formula; system; theory; remark; work function change upon coating (vacuum level shift, no band bending) [eV]
unmodified ZrO2(001) in the monoclinic phase; ordered monolayer of the thiol C10H5F17S (R-SH → RS* + H*, R = 1H,1H,2H,2H-perfluorodecyl, H* on a surface anion), 3.73 molecules/nm², 1 per cell; optB88-vdW on rev-vdW-DF2 geometries; "this kind of calculation missed its lab check; such changes were mostly too negative; the surface may rebuild to a lower form"; 0.47
bare tetragonal SrTiO3(001), TiO2-ended; ordered monolayer of the thiol C8H18S (R-SH → RS* + H*, R = octyl, H* on a surface anion), 3.3 molecules/nm², 1 per cell; r2SCAN+rVV10 on rev-vdW-DF2 geometries; "this kind of calculation missed its lab check; such changes were mostly too negative"; 0.45
rutile TiO2, clean (110) surface; ordered monolayer of the carboxylic acid C7HF5O2 (R-COOH → RCOO* + H*, R = pentafluorophenyl, H* on a surface anion), 2.61 molecules/nm², 1 per cell; rev-vdW-DF2; "this kind of calculation missed its lab check; sensitive to the slab's thickness; such changes were mostly too negative"; -0.64